- Sc2InYN4 (space group Cmmm): LDA calculated VBM–CBM gap 0.68 eV
- MgZnO2 (space group P4/nmm), 2 + 2 superlattice: G0W0+BSE refractive index at 589 nm including excitonic effects 1.913
- NbRhSn (space group F-43m), +1.5% uniaxial strain along [111]: HSE06 calculated direct gap E_g,dir 1.477 eV
- Sr2Zn2Al (space group Immm): optB86b-vdW density of states within about 0.2 eV of the Fermi energy 0.593 states/eV per atom
- Rb6OTe2 (space group P-3m1): DD-RSH-CAM calculated direct gap E_g,dir 3.480 eV
- Ag2P2O7 (space group C2/m): HISS calculated VBM–CBM gap 0.58 eV
- NbWMoC3 (space group Cm): HSEsol calculated VBM–CBM gap 0.00 eV
- Sn2Si3 (space group Imm2), at 1.5 gigapascals: rMS-RPBEl calculated VBM–CBM gap 0.00 eV